At the r2SCAN level, Co₇Ga₆Ge₂ (space group R3̄m) shows a density of 8.82 g/cm³, an energy above competing phases of 39 meV/atom, a cohesive energy of 3.99 eV/atom and a states at Fermi level of 0.33 per eV per atom.
At the r2SCAN level, Co₂GeSi (space group P2₁) shows a density of 8.06 g/cm³, an energy above competing phases of 70 meV/atom, a cohesive energy of 4.72 eV/atom and a states at Fermi level of 0.19 per eV per atom.
According to r2SCAN, Co₆NiRh (space group P6̄m2) has a density of 9.57 g/cm³, an energy above competing phases of 27 meV/atom, a cohesive energy of 4.79 eV/atom and a states at Fermi level of 0.83 per eV per atom.
At the r2SCAN level, Cs₂NiO₂ (space group I4/mmm) shows a density of 4.51 g/cm³, an energy above competing phases of -52 meV/atom and a cohesive energy of 3.64 eV/atom.
At the r2SCAN level, EuPdGa₂ (space group Cmcm) shows a density of 8.14 g/cm³, an energy above competing phases of 35 meV/atom, a cohesive energy of 3.70 eV/atom and a states at Fermi level of 0.75 per eV per atom.
At the r2SCAN level, LaBeB (space group P6₃/mmc) shows a density of 5.33 g/cm³, a cohesive energy of 4.61 eV/atom and a states at Fermi level of 0.893 per eV per atom.
According to r2SCAN, LiPaO3 (space group R-3) has a density of 6.80 g/cm³ and a cohesive energy of 6.50 eV/atom.
At the r2SCAN+U level, Cs₂NiPdCl₆ (space group P6̄m2) shows a density of 4.05 g/cm³ and an energy above competing phases of 27 meV/atom.
At the r2SCAN+rVV10 level, RbAgCdSe₂ (space group I4̄m2) shows a density of 5.75 g/cm³, an energy above competing phases of 1 meV/atom and a cohesive energy of 2.96 eV/atom.
According to PBE, CaAuSn (space group Imm2) has a density of 8.01 g/cm³, an energy above competing phases of 8 meV/atom, a cohesive energy of 3.44 eV/atom and a states at Fermi level of 0.37 per eV per atom.
At the r2SCAN level, Ca₂YbTaO₆ (space group P2₁/c) shows a density of 6.86 g/cm³, an energy above competing phases of -4 meV/atom and a cohesive energy of 6.50 eV/atom.
In experiments on BiF3 (phase not stated), the density is 8.25 g/cm³ (293 K). At the PBEsol level, BiF₃ (bismuth fluoride) (space group Ama2) shows a density of 8.04 g/cm³.
According to r2SCAN, AgBiSnSe₃ (space group C2/m) has a density of 7.20 g/cm³, an energy above competing phases of 30 meV/atom and a cohesive energy of 3.01 eV/atom.
At the PBE level, ErPtSi (space group P6̄2m) shows a density of 11.98 g/cm³, an energy above competing phases of 99 meV/atom and a states at Fermi level of 0.41 per eV per atom.
At the r2SCAN level, Nb₄Co₅Sb₅ (space group I4̄) shows a density of 8.32 g/cm³, an energy above competing phases of -145 meV/atom and a cohesive energy of 4.80 eV/atom.
At the PBE level, W₃Si₄N₉ (space group P6̄m2) shows a density of 7.24 g/cm³, an energy above competing phases of 46 meV/atom, a cohesive energy of 6.49 eV/atom and a states at Fermi level of 0.09 per eV per atom.
When LuSF (hexagonal β, P63/mmc) is measured, the density is 6.73 g/cm³ (X-ray density). At the r2SCAN level, LuSF (space group R3̄m) shows a density of 6.82 g/cm³, an energy above competing phases of 15 meV/atom and a cohesive energy of 5.95 eV/atom.
According to r2SCAN, Zr5Pt3Cu (space group P63/mcm) has a density of 10.79 g/cm³, an energy above competing phases of 81 meV/atom, a cohesive energy of 6.26 eV/atom and a states at Fermi level of 0.93 per eV per atom.
At the r2SCAN+rVV10 level, Rb₂ThF₆ (space group P6̄2m) shows a density of 5.63 g/cm³, an energy above competing phases of -31 meV/atom and a cohesive energy of 5.40 eV/atom.
At the rev-vdW-DF2 level, Ra₃Ag₂O₄Br₂ (space group I4/mmm) shows a density of 7.76 g/cm³, an energy above competing phases of -26 meV/atom and a states at Fermi level of 0.13 per eV per atom.
According to PBE, La2CCl2 (space group P-3m1) has a density of 4.13 g/cm³, an energy above competing phases of 196 meV/atom and a cohesive energy of 5.18 eV/atom.
According to r2SCAN, SrEu(CO₃)₂ (space group Pm) has a density of 4.51 g/cm³, an energy above competing phases of 18 meV/atom and a cohesive energy of 6.04 eV/atom.
At the r2SCAN+U level, Cs₇Co₂O₆(O₂)₂ (space group Fmmm) shows a density of 4.53 g/cm³.
According to r2SCAN, Sr₂ZnF₆ (space group I4/mmm) has a density of 4.80 g/cm³, an energy above competing phases of 74 meV/atom and a cohesive energy of 4.76 eV/atom.